Simulation summary

Formula & Symmetry & System & Method & Remark & Result & observed \\
\hline
In₅Ag₈Ni & Amm2 & Zn replacing In (Zn(In)) (site 2 of 5), 10% Zn doping & GGA-PBEsol & - & density of states within about 0.4 eV of the Fermi level 0.336 states/eV per atom & - \\
NbTi₂Si₆ & C222 & - & r²SCAN & - & energy of formation -0.53 eV/atom & - \\
Cu₂Ge & P4/nmm & (001) face, thickness t = 11.9 Å & HISS & - & calculated band gap 0.00 eV & - \\
VSnS3Se & Ima2 & - & DFT-LDA & - & density of states within about 0.4 eV of the Fermi level 0.581 states/eV per atom; spin polarisation near the Fermi level 36.81 %; largest spin moment on one atom 0.780 μB & - \\
InSnSbTe₄ & R3m & ultrathin sheet, 1 ML & mBEEF & - & calculated smallest direct gap 0.827 eV & - \\
NbTi₂CN₂ & I4mm & (110) face, thickness t = 8.6 Å & r²SCAN & - & work function 3.02 eV & - \\
Ga₈P₇As & Fmm2 & Sb replacing P (Sb(P)) (site 3 of 3), 1 of 14 replaced & HSE & - & calculated widest gap near the Fermi level 1.787 eV; calculated gap between filled and empty levels 1.787 eV & - \\
InLiF₃ & - & slab cut parallel to the (001) plane, about 13 Å thick, orientation given in the ordered crystal's axes, with gallium in place of the outermost indium & WC & - & work function 5.37 eV & - \\
A15 Nb3Si & Pm-3n & Mn substituting for Nb, 1 in 24 & r²SCAN & - & substitution energy 0.67 eV & - \\
SnGe₅Si₂ & Pm & neutral Si vacancy (V(Si)) (site 2 of 2), 32 atoms per supercell, pure elements as reference & PET-MAD-S 1.6 (machine-learned potential) & - & defect formation energy 1.83 eV & - \\
Mn₄Ni₃Co & Im-3m & - & PET-OMat-S (machine-learned potential) & - & shear modulus (Hill average) 65.86 GPa; Young's modulus (Hill average) 174.3 GPa; highest zone-centre vibration of the computed cell 273.4 cm⁻¹; energy of mixing from NiMn and CoMn in the Pm-3m structure -1.672 meV/atom; Poisson's ratio (Hill average) 0.323; longitudinal speed of sound in a polycrystal 5.714 km/s & - \\
AlGaInP₃ & Cmc2₁ & - & GAM & - & hole mass (harmonic mean over directions) 0.374 m_e & - \\
V₅Nb & P-3m1 & (10-10) face, thickness t = 11.1 Å & SOGGA & doubtful: it includes the strain energy of another functional's geometry & surface energy 2.97 J/m2 & - \\
PtIrTiMg & I-4m2 & (100) face, thickness t = 8.3 Å & GGA-PBEsol & - & density of states within about 0.2 eV of the Fermi level 0.731 states/eV per atom & - \\
PbGeTeO₆ & P312 & (11-20) face, thickness t = 7.7 Å & HSE & - & ionization energy 8.04 eV & - \\
α-PbO2 & Pbcn & In substituting for Pb, 1 in 8 & HISS & - & calculated widest gap near the Fermi level 1.000 eV; calculated gap between filled and empty levels 1.000 eV; net spin moment of the cell 1 μB; largest spin moment on one atom 0.513 μB & undoped PbO2 (β, P42/mnm): optical gap 1.7 eV \\
CuO & P42/mmc & Ge substituting for O, 25% Ge & PBEsol+DMFT & - & largest lasting moment of a d shell in the paramagnet 0.000 μB; largest instantaneous moment of a d shell 0.392 μB & - \\
MgZr3Pt2PdAl2 & Amm2 & (010) surface, 6.2 Å film & DFT-LDA & doubtful: it includes the strain energy of another functional's geometry & surface energy 2.41 J/m2 & - \\
Ga₂Fe₁₂SiGe & I4/mmm & - & DFT-LDA & - & density of states within about 0.4 eV of the Fermi level 0.977 states/eV per atom; spin polarisation near the Fermi level -8.20 %; largest spin moment on one atom 2.499 μB & - \\
L12 TiIr3 & Pm-3m & (311) surface, 3.5 Å film & GGA-PBEsol & - & density of states within about 0.2 eV of the Fermi level 1.381 states/eV per atom & - \\
AgTl₂Rb₃O₂S & P-4m2 & - & MS0 & - & energy of formation -0.72 eV/atom & - \\
BiInRb₂Br₄Cl₂ & P1 & - & r²SCAN & - & hole mass (harmonic mean over directions) 0.247 m_e; energy of mixing from Rb2InBiCl6 and Rb2InBiBr6 in the R3 structure 0.497 meV/atom & - \\
Ni₂TiHf & P2₁/m & (010) face, thickness t = 7.9 Å & r2SCAN+rVV10 & - & work function 4.24 eV & - \\
Nb2ZrCr & Cmmm & - & r²SCAN & - & density of states within about 0.4 eV of the Fermi level 1.125 states/eV per atom; shear modulus (Hill average) 27.23 GPa; Young's modulus (Hill average) 76.92 GPa; Poisson's ratio (Hill average) 0.412; longitudinal speed of sound in a polycrystal 4.847 km/s; transverse speed of sound in a polycrystal 1.872 km/s & - \\